First-principles data

Q: What does r2SCAN+rVV10 give for PHF4 (space group Fmm2)?
A: The average volume per atom is 12 Å³ per atom.

Q: What does rev-vdW-DF2 give for Ge3Te4 (space group R-3m)?
A: The average volume per atom is 28 Å³ per atom.

Q: What does HSE06 hybrid DFT give for Co4Al2O9 (space group P-3c1)?
A: The calculated minimum direct band gap is 3.90 eV.

Task: estimate the a learned potential, in random cells that it relaxed and DFT didn't result for HgZn2Se3 (space group Imm2) (pair: Hg Zn).
Answer: ordering energy from a machine-learning potential, with cells relaxed by the potential rather than by DFT 4 meV/atom

Q: What does HSE06 hybrid DFT give for Ca3Si2C2 (space group Cmcm)?
A: The crystallographic density Dx is 2.32 g cm⁻³ and the energy above the convex hull of competing phases is 54 meV/atom.

Q: What does r2SCAN+rVV10 give for the (02-21) surface of MgIn3Sb3Te (space group R3m) (remark: may be polar)?
A: The γ_surf is 0.6 J m⁻².

Q: What does r2SCAN, for the best-conducting or the mean polarisation give for BaNbO3 (space group P6_3/mmc) (remark: above a zero of ε1 at 0.78 eV that is too damped to count)?
A: The lowest plasmon energy for the electric field along the most conductive direction or averaged over directions is 1.92 eV.

Task: estimate the r2SCAN+DMFT at 600 K with a fixed double counting result for Co8As (space group I4/mmm) (double counting: fixed, bands: r2scan, kelvin: 600).
Answer: relative change in ρ at one-tenth of the assumed scattering rate 32 % and electronic thermal conductivity κe in the paramagnetic state at 600 K from DMFT 26.8 W m⁻¹ K⁻¹

Task: estimate the r2SCAN+DMFT at 600 K with a fixed double counting, paramagnetic, from the conductivity under 0.5 eV result for FeAl2Si (space group P42/mnm) (double counting: fixed, bands: r2scan, kelvin: 600, wavelength: 5000).
Answer: effective plasma frequency ωp from the DMFT optical spectral weight below 0.5 eV 3.49 eV

Q: What does r2SCAN meta-GGA give for Ba3Sc2IrO9 (space group P-3m1)?
A: The average volume per atom is 14 Å³ per atom.

Q: What does r2SCAN meta-GGA give for tetragonal PtO?
A: The heat of formation is -0.4 eV atom⁻¹.
In experiments on it, the formation enthalpy is -71.18 kJ/mol (298 K).

Q: What does Boltzmann equation in PET-MAD, on a structure that the potential relaxed and DFT didn't give for half-Heusler TiNiGe (space group F-43m) (temperature: 300)?
A: The orientationally averaged κph at T = 300 K from the BTE with MLIP force constants is 24.83 W m⁻¹ K⁻¹, the MLIP-BTE lattice thermal conductivity κL in the best-conducting direction at 300 K is 24.83 W m⁻¹ K⁻¹, the lowest principal lattice thermal conductivity (LTC) at 300 K from a phonon BTE calculation with a machine learning potential (MLP) is 24.83 W m⁻¹ K⁻¹, the max/min LTC anisotropy at 300 K (MLIP-BTE) is 1.00, the MLIP-BTE average κ_lat at 300 K with no isotope scattering is 28.27 W m⁻¹ K⁻¹ and the average phonon linewidth-to-frequency ratio at 300 K from the Boltzmann transport equation with a machine-learned interatomic potential is 0.36 %.

Task: estimate the DFT (PBEsol) result for Li3SnTe (space group P4/nmm).
Answer: calculated energy gap 0.0 eV

Task: estimate the r2SCAN+D4 result for Y3C4I2 (space group C2/m).
Answer: crystallographic density Dx 4.97 g cm⁻³, energy above the convex hull of competing phases 45 meV/atom and density of states at the Fermi level 0.20 per eV per atom

Task: estimate the r2SCAN+rVV10 result for smirnite (Bi2O2(TeO3)).
Answer: min ω_opt(Γ) 31 cm⁻¹, wavenumber of the highest vibrational mode at the Brillouin zone center with TO–LO splitting 767 cm⁻¹ and out-of-plane ε0 16.97

Q: What does r2SCAN+rVV10 give for K2ZnV2O7 (space group P4_2/mnm)?
A: The K0 is 43 GPa.

Q: What does r2SCAN+rVV10 give for BiTeSe3 (space group P2_1/m)?
A: The intermediate-to-maximum principal plasma frequency ratio is 0.58, the solar absorptance of a flat surface is 50 %, the light transmittance τv of a layer of thickness 200 nm under daylight illumination is 0.00 %, the −ε′/ε″ (555 nm) is 0.00, the reflectivity at 555 nm is 49 % and the ΔR between polarizations at 555 nm is 22 points.

Q: What does r2SCAN meta-GGA give for Mg2NiCu3 (space group R-3m)?
A: The average volume per atom is 14 Å³ per atom.

Task: estimate the r2SCAN meta-GGA result for Li4RuGa2 (space group R-3m).
Answer: shear modulus G 31 GPa and Young's modulus 76 GPa

Q: What does r2SCAN meta-GGA give for the (100) surface of Zn4Te3S (space group Pmc2_1)?
A: The γ_surf is 0.3 J m⁻².

Task: estimate the r2SCAN meta-GGA result for the (010) surface of Ac2Ge2O7 (space group P21/c).
Answer: γ_surf 0.9 J m⁻²

Q: What does AMSET without the carriers' screening of phonons (r2SCAN's bands fitted to HSE06's, with spin-orbit coupling) give for SiC (space group R-3m) (temperature: 900, bands: hse06, carriers: holes, doping: 19)?
A: The μh (AMSET, 900 K) is 72 cm²/Vs, the μh (AMSET, 900 K, second-best axis) is 76 cm²/Vs, the relative contribution of polar optical phonons to hole scattering in the pure crystal at 900 K is 84 %, the intrinsic hole–polar-phonon scattering rate at 900 K is 58.1 per ps, the μp from AMSET at 900 K and 10¹⁹ holes/cm³ is 51 cm²/Vs and the p-type conductivity at p = 10¹⁹ cm⁻³ and 900 K (AMSET) is 82 S/cm.

Q: What does HSE06 hybrid DFT give for HgS (space group Pnma)?
A: The calculated minimum direct band gap is 2.86 eV.
Experimentally, HgS (α (cinnabar, hexagonal), P3121) has a band gap of 2.0 eV.

Q: What does r2SCAN+rVV10, from the optical spectrum give for Na3Sc3Zr2O6N2 (space group R-3m)?
A: The conduction-electron plasma energy is 3.48 eV.